Gd2PoS2 (P-3m1) by r2SCAN+rVV10 -> volume 28 Å³/atom
MnTeSe4 (P2/m) by r2SCAN+rVV10 -> states at Fermi level with spin-orbit coupling 0.27 per eV per atom
C9H7NS (P2_12_12_1) by r2SCAN+rVV10 shifted to the HSE06 gap -> refractive index at 589 nm (along a) 1.96, refractive index at 589 nm (along b) 2.01, refractive index at 589 nm (along c) 2.04
Ta14NbAl (Cmmm) by r2SCAN -> elastic constant (C44) 41.3 GPa, elastic constant (C55) 70.6 GPa, elastic constant (C66) 65.2 GPa